We ran r2SCAN on a Zn atom (bonded to 4 O; 2.91 Å from the defect) at an O vacancy holding one H (charge +1; as H on metal; the missing O was bonded to 1 Ga and 3 Zn; nearest metals Ga at 1.8 Å, Zn at 2.1 Å, Zn at 2.3 Å, Zn at 2.8 Å and Zn at 2.9 Å) in InGaZnO4 (amorphous, quench rate = 270 K/ps) (remark: such values missed their lab check; a learned potential made the glass) and found that its C_Q (e²qQ/h) of ⁶⁷Zn is -22.0 MHz and its electric field gradient asymmetry parameter is 0.78.